DFT results

When BaBePH in P3m1 is calculated with DFT-PBEsol, the elastic constant C33 is 110.8 GPa, the elastic constant C44 is 55.43 GPa, the Poisson's ratio (Hill average) is 0.200, the longitudinal speed of sound in a polycrystal is 5.378 km/s, the transverse speed of sound in a polycrystal is 3.292 km/s and the elastic Debye temperature is 423.1 K.